First-principles data

Q: What does r2SCAN give for rossite (CaV2O6·4H2O)?
A: The energy above the ground-state hull is 4 meV/atom, the cohesive energy per atom is 4.59 eV/atom and the crystallographic density Dx is 2.47 g/cm³.
As measured, it has a density of 2.45 g/cm³ (rossite).

Task: estimate the r2SCAN result for Zr5In3S [P63/mcm].
Answer: partial DOS of Zr 4d states at EF per eV and Zr atom 0.88, partial DOS of In 5s states at EF per eV and In atom 0.005, partial DOS of In 5p states at EF per eV and In atom 0.16 and partial DOS of S 3p states at EF per eV and S atom 0.079

Task: estimate the r2SCAN+rVV10 shifted to the HSE06 gap result for ordered Cd0.8Zn0.2Te [R3m, no. 160].
Answer: long-wavelength refractive index 2.69, electronic contribution to the dielectric constant 7.25, 589 nm refractive index 3.00, Δn (long-wavelength limit) 0.013, birefringence at 589 nm 0.041 and energy at which direct absorption first reaches 1 per micrometre 1.65 eV

Task: estimate the r2SCAN shifted to the HSE06 gap + spin-orbit coupling result for MgSb2Te4 [R-3m, no. 166].
Answer: long-wavelength refractive index 4.71, electronic contribution to the dielectric constant 22.2, 589 nm refractive index 5.34, Δn (long-wavelength limit) 0.439, birefringence at 589 nm 0.389 and energy at which direct absorption first reaches 1 per micrometre 0.64 eV

Q: What does r2SCAN give for TiCoPt6 [P4/mmm, no. 123]?
A: The crystallographic density Dx is 17.9 g/cm³.

Q: What does r2SCAN give for BaAcBS4 [P2_1/m, no. 11]?
A: The mean Bader charge on barium atoms is 1.53 e, the mean Bader charge on actinium atoms is 2.08 e, the mean Bader charge on boron atoms is 1.55 e and the mean Bader charge on sulfur atoms is -1.29 e.

Q: What does r2SCAN+U shifted to the HSE06 gap give for Ti2NbO6 [P-31m, no. 162]?
A: The ordinary index no at 589 nm (E ⊥ c) is 2.51 and the c-axis refractive index at 589 nm is 2.30.

Q: What does r2SCAN+rVV10 shifted to the HSE06 gap give for TlCdClF2 [P4mm, no. 99]?
A: The energy at which direct absorption first reaches 1 per micrometre is 4.56 eV, the calculated E_onset − Eg is 0.90 eV, the energy at which direct absorption first reaches 10 per micrometre is 5.04 eV, the direct absorption coefficient at 589 nm is 0.00 per μm and the ideal solar cell efficiency for a 0.5 μm thick absorber with direct absorption only is 0.0 %.

Q: What does r2SCAN give for LaPdSi2 [Cmcm, no. 63]?
A: The shear modulus G is 54.9 GPa, the elastic modulus is 141 GPa, the transverse contraction ratio is 0.29, the crystallographic density Dx is 6.35 g/cm³, the hydrostatic bulk modulus is 110 GPa and the A^U is 0.16.

Task: estimate the r2SCAN result for Sc3AlC3 [Pmma, no. 51].
Answer: bulk elastic modulus 102 GPa

Q: What does r2SCAN+rVV10 give for Ba2Al2As3 [C2/m, no. 12] (remark: metallic, and in good metals electrons carry most of the heat)?
A: The Pugh ratio (K/G) is 2.19, the vl is 3.83 km s⁻¹, the transverse speed of sound is 2.04 km s⁻¹, the mean sound velocity vm is 2.28 km s⁻¹, the Debye temperature is 224 K and the minimum phonon thermal conductivity is 0.48 W/m·K.

Q: What does r2SCAN give for LiAgRhCl6 [P-31c, no. 163]?
A: The EFG tensor eigenvalue Vzz for Li is 0.00 ×10²¹ V/m², the EFG tensor eigenvalue Vzz for Ag is -1.12 ×10²¹ V/m², the (Vxx − Vyy)/Vzz at the Ag site is 0.00, the EFG tensor eigenvalue Vzz for Rh is -4.34 ×10²¹ V/m², the (Vxx − Vyy)/Vzz at the Rh site is 0.00 and the EFG tensor eigenvalue Vzz for Cl is 20.2 ×10²¹ V/m².

Task: estimate the r2SCAN result for Ba2Zn2GeSi [P4mm, no. 99].
Answer: mean Bader charge on barium atoms 1.14 e, mean Bader charge on zinc atoms 0.05 e, mean Bader charge on germanium atoms -1.21 e and mean Bader charge on silicon atoms -1.18 e

Q: What does r2SCAN give for La3Ni8Rh [R-3m, no. 166]?
A: The net magnetic moment μ is 0.1 μ_B/atom.

Q: What does r2SCAN give for LaNiRhGe2 [P4/nmm, no. 129]?
A: The Ni–Ge nearest-neighbor distance is 2.43 Å, the Rh–Ge nearest-neighbor distance is 2.49 Å and the La–Ge nearest-neighbor distance is 3.18 Å.

Task: estimate the r2SCAN result for Cu2AsSeS2 [Cmc21].
Answer: Im ε_inter at ħω = 0.5 eV 13, Im ε_inter at ħω = 0.75 eV 10, Im ε_inter at ħω = 1 eV 8.5, Im ε_inter at ħω = 1.25 eV 6.4, Im ε_inter at ħω = 1.5 eV 4.5 and Im ε_inter at ħω = 2 eV 2.5

Task: estimate the r2SCAN result for Ag4Zn3 [P6/mmm, no. 191].
Answer: partial DOS of Ag 4d states at EF per eV and Ag atom 0.046 and partial DOS of Zn 3d states at EF per eV and Zn atom 0.008

Task: estimate the r2SCAN + spin-orbit coupling result for LiGaThCl6 [P-31c, no. 163].
Answer: band gap Eg including spin-orbit coupling (r2SCAN) 3.54 eV

Task: estimate the r2SCAN+rVV10 result for Tl2AgPaS4 [P2/m, no. 10].
Answer: Pa–S nearest-neighbor distance 2.56 Å, Ag–S nearest-neighbor distance 2.68 Å and Tl–S nearest-neighbor distance 3.12 Å

Task: estimate the r2SCAN+rVV10 shifted to the HSE06 gap result for RbAlSe2 [Fddd, no. 70].
Answer: energy at which direct absorption first reaches 1 per micrometre 4.21 eV, calculated E_onset − Eg 0.64 eV, energy at which direct absorption first reaches 10 per micrometre 4.63 eV, direct absorption coefficient at 589 nm 0.00 per μm and ideal solar cell efficiency for a 0.5 μm thick absorber with direct absorption only 0.0 %

Task: estimate the r2SCAN result for LaRh2Ir [R-3m, no. 166].
Answer: ratio of absorption cross-section to particle volume for a small sphere suspended in water at wavelengths of 400 to 700 nm 12 μm²/μm³ and ratio of absorption cross-section to particle volume for a small sphere suspended in water at wavelengths of 700 to 1350 nm 3.2 μm²/μm³

Q: What does r2SCAN give for YPdAu2 [Pmmn, no. 59]?
A: The calculated SOC-corrected band gap is 0.00 eV.

Task: estimate the r2SCAN+rVV10 result for Ba2ZnPaS5 [Cmc21].
Answer: Zn–S nearest-neighbor distance 2.25 Å, Pa–S nearest-neighbor distance 2.66 Å and Ba–S nearest-neighbor distance 3.06 Å

Q: What does r2SCAN+rVV10 give for SrCaAg2Sb2 [P-3m1, no. 164]?
A: The bulk elastic modulus is 52 GPa.

Task: estimate the r2SCAN result for MnCoNi14 [Amm2, no. 38].
Answer: atomic volume 11 Å3/atom

Task: estimate the r2SCAN result for CeAm2O6 [P-3m1, no. 164].
Answer: ΔHf -3.3 eV/atom

Q: What does r2SCAN+rVV10 give for C24H14O4 [P-1, no. 2]?
A: The electron occupation of the 2p subshell per carbon atom is 2.7, the C 2p-band center vs. VBM (occupied states) is -4.84 eV, the electron occupation of the 1s subshell per hydrogen atom is 0.7, the H 1s-band center vs. VBM (occupied states) is -5.61 eV, the electron occupation of the 2p subshell per oxygen atom is 4.6 and the O 2p-band center vs. VBM (occupied states) is -3.66 eV.

Task: estimate the r2SCAN result for YMg2Au4Zn [R-3m, no. 166].
Answer: Im ε_inter at ħω = 0.5 eV 79, Im ε_inter at ħω = 0.75 eV 44, Im ε_inter at ħω = 1 eV 36, Im ε_inter at ħω = 1.25 eV 36, Im ε_inter at ħω = 1.5 eV 28 and Im ε_inter at ħω = 2 eV 16

Task: estimate the r2SCAN result for SrPd2Al2 [I4/mmm, no. 139].
Answer: Im ε_inter at ħω = 3 eV 4.1 and Im ε_inter at ħω = 5 eV 3.5

Q: What does r2SCAN give for Hf3Ni8Ga [R3m]?
A: The electron occupation of the 5d subshell per hafnium atom is 3.2, the band center ε_5d − EF of occupied Hf states is -2.97 eV, the electron occupation of the 3d subshell per nickel atom is 8.8, the band center ε_3d − EF of occupied Ni states is -2.24 eV, the electron occupation of the 4s subshell per gallium atom is 1.3 and the band center ε_4s − EF of occupied Ga states is -7.26 eV.

Task: estimate the r2SCAN result for Ca4Pt7Ge6 [Im-3m, no. 229].
Answer: partial DOS of Ca 3d states at EF per eV and Ca atom 0.29, partial DOS of Pt 5d states at EF per eV and Pt atom 0.28, partial DOS of Ge 4s states at EF per eV and Ge atom 0.057 and partial DOS of Ge 4p states at EF per eV and Ge atom 0.42

Q: What does r2SCAN+rVV10 give for C16H10FNOS [P-1, no. 2]?
A: The Pugh ratio (K/G) is 2.63, the vl is 3.48 km s⁻¹, the transverse speed of sound is 1.75 km s⁻¹, the mean sound velocity vm is 1.96 km s⁻¹, the Debye temperature is 264 K and the minimum phonon thermal conductivity is 0.79 W/m·K.